Calculated properties

PET-MAD-S 1.6 (machine-learned potential) gives the (010) face of Sr2ZnNAs [P2_1/m, #11] (film thickness 4.0 Å) an E_surf of 0.86 J m-2.

r²SCAN predicts that a (100)-oriented film of CuAsSe2 (about 8 Å thick, orientation given in the ordered crystal's axes, with antimony in place of the outermost arsenic) has an E_vac − E_VBM of 4.74 eV.

HSE predicts that substitutional P on the Sb site in a sheet of BiSbSeTe2 (1 in every 7 substituted) (remark: doubtful) has an E_vac − E_VBM of 5.55 eV.

BEEF-vdW predicts that substitutional Hf on the Ta site in Ta2AlC MAX phase (1 in every 16 substituted) has a N(E) within ~0.4 eV of EF of 0.309 states/eV per atom.

HSE gives the (010) face of Bi2AsS2 [C2/m, #12] (film thickness 6.1 Å) an E_vac − E_VBM of 5.33 eV.

HSE gives the (11-20) surface of LaIrGe [P63/mmc] (4.3 Å film) (remark: doubtful: it includes the strain energy of another functional's geometry) an E_surf of 1.15 J m-2.

r²SCAN gives platinum gallium silicide (PtGaSi) [F-43m, #216] a N(E) within ~0.4 eV of EF of 0.314 states/eV per atom.

HSE gives the (010) face of In3Al2As4Sb [Imm2, #44] (film thickness 8.5 Å) a theoretical band gap of 1.28 eV.

GGA-PBEsol predicts that the (100) face of magnesium lead selenide (MgPbSe2) [C2/m, #12] (film thickness 10.1 Å) has an E_vac − E_VBM of 4.00 eV.

GGA-PBEsol gives substitutional Lu on the Sc site (site 1 of 3) in Mg-Sc compound MgSc5 [P-6m2, #187] (1 in every 20 substituted) a N(E) within ~0.4 eV of EF of 1.611 states/eV per atom.

GGA-PBEsol gives the (100) face of Ir-Sn compound IrSn4 [P4/nbm, #125] (film thickness 9.5 Å) a workfunction of 4.29 eV.

LDA predicts that a (0001) film of Fe (about 8 Å thick, with Ni for the outermost Fe) has a theoretical band gap of 0.00 eV.

r²SCAN gives neutral Sc on the In site (site 1 of 2) in scandium indium gallium nitride (ScInGaN3) [C2, #5] (cell size N_atoms = 36) a mean outward displacement of first-shell atoms from the defect site of -0.037 Å and a max. displacement of host atoms of 0.062 Å.

LDA gives the (010) surface of BiGaSe3 [P21/m] (11.7 Å film) an E_vac − E_VBM of 5.47 eV.

BEEF-vdW gives Lu2Ga2B4O11N [P1] a theoretical energy separation between the highest filled and lowest empty states of 1.355 eV.

r²SCAN+D3(BJ)-ATM gives the (100) surface of Sr2ZnWO6 [I4/m] (5.5 Å film) an electron affinity χ of 1.74 eV.